Computed values

With DFT (r2SCAN), we obtain for substitutional In on the Hf site in amorphous Hf$_{41}$Si$_{11}$N$_{48}$ (average over sites) (remark: not checked against measurements; a learned potential made the glass; other atoms move most in some hops; some hops end in hardly any well; sites were chosen for an easy hop of the host's atom) an E$_m$ into a neighbouring V_Hf of 0.44 eV.